Calculated properties

Boltzmann equation in r2SCAN, with Na's mass set to 85.5 run on orthorhombic Na2 O2 Pt1 (Immm, #71), temperature: 300, mass of: Na, mass: 85.5 finished: orientation-averaged phonon thermal conductivity at 300 K from the Boltzmann transport equation using r²SCAN and a modified mass for one element = 12.57 W m-1 K-1, maximum directional κ_L at 300 K from the r2SCAN phonon Boltzmann transport equation with one element's mass modified = 25.51 W m-1 K-1, lattice thermal conductivity along the least conductive direction at 300 K (BTE, r2SCAN, one element's atomic mass modified) = 5.39 W m-1 K-1, κ_L,max/κ_L,min at 300 K (r²SCAN, BTE, mass of one element modified) = 4.74, orientationally averaged lattice thermal conductivity κ_l at 300 K with monoisotopic elements and mass substitution on one species (Peierls–Boltzmann equation, r2SCAN) = 12.62 W m-1 K-1, r²SCAN BTE mode-averaged phonon linewidth normalized by frequency at 300 K with mass substitution on one element = 1.46 %
r2SCAN+U, with HSE06's ε∞ run on triclinic Fe1 Mg1 Mo3 O14 V1 (P1, #1) finished: static k value = 10.2
r2SCAN+DMFT at 600 K with a fixed double counting, paramagnetic, from the conductivity under 0.5 eV run on hexagonal Ga2 Mn6 Sn4 Zr1 (P6/mmm, #191) finished: DMFT plasma frequency from the optical conductivity below 0.5 eV = 3.36 eV
r2SCAN+rVV10 run on cubic Cr2 Mo1 (Fd-3m, #227), (111) surface, no spin finished: surface energy σ = 3.88 J m⁻²